compound; symmetry; theory; result
CaAuAs; P63/mmc; r²SCAN; "average phonon frequency of the Ca atoms 144 cm^-1; average phonon frequency of the Au atoms 73 cm^-1; average phonon frequency of the As atoms 145 cm^-1"
monoclinic Ag₃Na₂Cl₈; C2/m; r2SCAN+rVV10; "average phonon frequency ⟨ω⟩ 136 cm^-1; Debye temperature from the first moment of the phonon density of states 261 K; width of the largest phonon bandgap 11 cm^-1; zero-point energy (ZPE) 25.3 meV/atom; specific isochoric heat capacity cv at T = 298 K 0.475 J/(g K)"
triclinic V₄CoCuO₁₂; P1; r2SCAN+U; "average phonon frequency of the Cu atoms 179 cm^-1; average phonon frequency of the Co atoms 192 cm^-1; average phonon frequency of the V atoms 401 cm^-1; average phonon frequency of the O atoms 427 cm^-1"
LaMoO4; C2/c; r2SCAN+U; "average phonon frequency of the La atoms 135 cm^-1; average phonon frequency of the Mo atoms 247 cm^-1; average phonon frequency of the O atoms 406 cm^-1"
rhombohedral ZrIn₃Y₃Te₈; R3̄m; r2SCAN+rVV10; "average phonon frequency of the Y atoms 130 cm^-1; average phonon frequency of the In atoms 61 cm^-1; average phonon frequency of the Zr atoms 131 cm^-1; average phonon frequency of the Te atoms 96 cm^-1"
hexagonal CuEuSb; P6₃/mmc; r²SCAN; "average phonon frequency of the Eu atoms 82 cm^-1; average phonon frequency of the Cu atoms 128 cm^-1; average phonon frequency of the Sb atoms 119 cm^-1"
Heusler AlVNi₂; -; r²SCAN; "average phonon frequency of the Ni atoms 125 cm^-1; average phonon frequency of the V atoms 227 cm^-1; average phonon frequency of the Al atoms 311 cm^-1"
orthorhombic NiNbB; Cmcm; r²SCAN; "average phonon frequency of the Nb atoms 217 cm^-1; average phonon frequency of the Ni atoms 176 cm^-1; average phonon frequency of the B atoms 606 cm^-1"
MgAg2Zn; Fm-3m; r²SCAN; "average phonon frequency of the Mg atoms 228 cm^-1; average phonon frequency of the Ag atoms 89 cm^-1; average phonon frequency of the Zn atoms 120 cm^-1"
trigonal Zn₂CaAs₂; P3̄m1; r²SCAN; "average phonon frequency of the Ca atoms 165 cm^-1; average phonon frequency of the Zn atoms 131 cm^-1; average phonon frequency of the As atoms 161 cm^-1"
chalcopyrite-type LiPN₂; -; r²SCAN; "average phonon frequency of the Li atoms 400 cm^-1; average phonon frequency of the P atoms 586 cm^-1; average phonon frequency of the N atoms 661 cm^-1"
Ba3Sc2H2O5; I4/mmm; r²SCAN; "average phonon frequency of the Ba atoms 102 cm^-1; average phonon frequency of the Sc atoms 298 cm^-1; average phonon frequency of the O atoms 358 cm^-1; average phonon frequency of the H atoms 664 cm^-1"